Calculated properties

r²SCAN with HSE06 band edges gives a Cl-on-O substitution (Cl_O) in monoclinic NaErO2 (space group C2/c) (8f site at (0.21, 0.44, 0.21)) (remark: further charges may be stable) an emission linewidth at 300 K for hole capture by the 0 charge state of 0.60 eV.
r²SCAN+rVV10 with HSE06 band edges predicts that O on Br's site in Ta3SBr7 (space group Cm) (site 4b at 0.18 0.25 0.27) has an emission linewidth at 300 K for hole capture by the -1 charge state of 0.31 eV.
DFT-HSE06 predicts that a F-on-O substitution (F_O) in ferroelectric orthorhombic ZrO2 (at (0.13, 0.43, 0.36), Wyckoff 4a) (remark: further charges may be stable) has an emission linewidth at 300 K for hole capture by the 0 charge state of 0.64 eV.
r²SCAN+rVV10 with HSE06 band edges gives a vacancy on the As sublattice (V_As) in trigonal BaSr2As2 (space group P-3m1) (remark: further charges may be stable) a PL FWHM (300 K, electron capture, initial charge +2) of 0.28 eV.